HSE06 run on wurtzite GaN in P63mc, Ca on Ga's site (remark: a charge may not be stable; a lower state may be missing; not checked against measurements) finished: zero-phonon energy for electron capture at a centre of charge 0 = 2.80 eV, lattice relaxation energy for electron capture by the 0 charge state = 0.55 eV, average vibrational quantum for electron capture by a centre of charge 0 = 57 meV, lower limit of the Huang-Rhys parameter for electron capture at q = 0 = 9.6, classical nonradiative multiphonon (NMP) barrier for electron capture in charge state 0 = 2.32 eV, emission peak energy for radiative electron capture in charge state 0 = 2.25 eV
DD-RSH-CAM run on beta-Ga2O3, boron incorporated on the gallium sublattice (B_Ga), on the 4i site with 4 O neighbours at a mean 1.85 Å finished: zero-phonon energy for electron capture at a centre of charge +1 = 3.50 eV, lattice relaxation energy for electron capture by the +1 charge state = 2.12 eV, average vibrational quantum for electron capture by a centre of charge +1 = 47 meV, lower limit of the Huang-Rhys parameter for electron capture at q = +1 = 44.9, classical nonradiative multiphonon (NMP) barrier for electron capture in charge state +1 = 0.23 eV, emission peak energy for radiative electron capture in charge state +1 = 1.39 eV
r2SCAN with HSE06 band edges run on orthorhombic HfZrO4 in Cmmm, tantalum incorporated on the zirconium sublattice (Ta_Zr) (remark: this method missed its lab check on levels) finished: zero-phonon line for hole capture in charge state 0 = 4.44 eV, relaxation energy E_rel (hole capture, initial charge 0) = 1.08 eV, ⟨ħω⟩ (h⁺ capture, initial q = 0) = 81 meV, lower bound to the Huang-Rhys S factor for hole capture at a centre in charge state 0 = 13.4, classical NMP hole-capture barrier (initial charge state 0) = 2.62 eV, emission FWHM at room temperature for hole capture in charge state 0 = 0.73 eV
r2SCAN with HSE06 band edges + a polaron self-interaction correction run on ferroelectric LiNbO3, silicon incorporated on the lithium sublattice (Si_Li) finished: zero-phonon line for hole capture in charge state +2 = 4.32 eV, relaxation energy E_rel (hole capture, initial charge +2) = 0.66 eV, ⟨ħω⟩ (h⁺ capture, initial q = +2) = 87 meV, lower bound to the Huang-Rhys S factor for hole capture at a centre in charge state +2 = 7.6, classical NMP hole-capture barrier (initial charge state +2) = 5.06 eV, emission FWHM at room temperature for hole capture in charge state +2 = 0.58 eV
r2SCAN with HSE06 band edges run on zinc-blende AlP in F-43m, interstitial molybdenum atom (Mo_i) (remark: a lower state may be missing) finished: zero-phonon line for hole capture in charge state 0 = 1.26 eV, relaxation energy E_rel (hole capture, initial charge 0) = 0.21 eV, ⟨ħω⟩ (h⁺ capture, initial q = 0) = 43 meV, lower bound to the Huang-Rhys S factor for hole capture at a centre in charge state 0 = 5.0, classical NMP hole-capture barrier (initial charge state 0) = 1.27 eV, emission FWHM at room temperature for hole capture in charge state 0 = 0.27 eV
r2SCAN with HSE06 band edges run on 3C-SiC in F-43m, germanium incorporated on the carbon sublattice (Ge_C) finished: zero-phonon energy for electron capture at a centre of charge +1 = 1.57 eV, lattice relaxation energy for electron capture by the +1 charge state = 0.29 eV, average vibrational quantum for electron capture by a centre of charge +1 = 85 meV, lower limit of the Huang-Rhys parameter for electron capture at q = +1 = 3.4, classical nonradiative multiphonon (NMP) barrier for electron capture in charge state +1 = 1.39 eV, spectral width of the emission at room temperature (e⁻ capture, initial q = +1) = 0.39 eV
HSE06 run on 2H-WSe2 in P63/mmc, scandium incorporated on the tungsten sublattice (Sc_W) (remark: not checked against measurements) finished: zero-phonon energy for electron capture at a centre of charge 0 = 1.10 eV, lattice relaxation energy for electron capture by the 0 charge state = 0.02 eV, emission peak energy for radiative electron capture in charge state 0 = 1.08 eV, spectral width of the emission at room temperature (e⁻ capture, initial q = 0) = 0.08 eV
DD-RSH-CAM run on MgO, arsenic incorporated on the oxygen sublattice (As_O) (remark: this method missed its lab check on levels) finished: zero-phonon line for hole capture in charge state -1 = 4.60 eV, relaxation energy E_rel (hole capture, initial charge -1) = 1.16 eV, ⟨ħω⟩ (h⁺ capture, initial q = -1) = 72 meV, lower bound to the Huang-Rhys S factor for hole capture at a centre in charge state -1 = 16.2, classical NMP hole-capture barrier (initial charge state -1) = 2.55 eV, free-to-bound emission peak (radiative hole capture, initial q = -1) = 3.44 eV